First-principles data

When the gas-phase dissociative ionization e⁻ + WH → W + H⁺ + 2 e⁻ is calculated with ωB97M-V//ωB97X-D3(BJ) (remark: not checked against measurements; a ground state's spin is unsure), the thermochemical reaction threshold ΔE(0 K) is 16.33 eV. When the aqueous reaction H3PO4 + In(OH)2(OGa(OH)2(H2O))(H2O) → P(O)(OH)2(OGa(OH)2(H2O)) + In(OH)3(H2O) (undissociated molecules at 1 mol/L in pure water, no explicit solvent) is calculated with r²SCAN-D4/SMD//B3LYP-D4 (remark: checked against only a few measurements), the G(products) − G(reactants) at 25 °C is 1.8 kJ mol⁻¹.